When Hf2Fe3Ir in P6_3/mmc, no. 194 is calculated with DFT (PBEsol), the maximum spin polarization of the phonon-limited current over all directions is 0.00 %, the magnitude of the mean phonon-limited current spin polarization is 0.00 % and the phonon contribution to the resistivity at room temperature along the best-conducting axis is 64.69 μΩ-cm. We ran DFT (PBEsol) on Mn2CoGe3 in Cmmm, no. 65 and found that its maximum spin polarization of the phonon-limited current over all directions is 0.00 %, its magnitude of the mean phonon-limited current spin polarization is 0.00 % and its phonon contribution to the resistivity at room temperature along the best-conducting axis is 18.43 μΩ-cm. When Nb2Fe3Ga in P6_3/mmc, no. 194 is calculated with DFT (PBEsol), the maximum spin polarization of the phonon-limited current over all directions is 0.00 %, the magnitude of the mean phonon-limited current spin polarization is 0.00 % and the phonon contribution to the resistivity at room temperature along the best-conducting axis is 120.05 μΩ-cm. We ran DFT (PBEsol) on GdPd5Al2 in I4/mmm, no. 139 and found that its maximum spin polarization of the phonon-limited current over all directions is 0.00 %, its magnitude of the mean phonon-limited current spin polarization is 0.00 % and its phonon contribution to the resistivity at room temperature along the best-conducting axis is 8.87 μΩ-cm. When Mn2Ga3 in P4/m is calculated with DFT (PBEsol), the maximum spin polarization of the phonon-limited current over all directions is 0.00 %, the magnitude of the mean phonon-limited current spin polarization is 0.00 % and the phonon contribution to the resistivity at room temperature along the best-conducting axis is 115.52 μΩ-cm. When MnGaGe in P4/nmm, no. 129 is calculated with DFT (PBEsol), the maximum spin polarization of the phonon-limited current over all directions is 0.00 %, the magnitude of the mean phonon-limited current spin polarization is 0.00 % and the phonon contribution to the resistivity at room temperature along the best-conducting axis is 68.35 μΩ-cm. We ran DFT (PBEsol) on MnCo2Al4 in R-3m, no. 166 and found that its maximum spin polarization of the phonon-limited current over all directions is 0.00 %, its magnitude of the mean phonon-limited current spin polarization is 0.00 % and its phonon contribution to the resistivity at room temperature along the best-conducting axis is 10.93 μΩ-cm.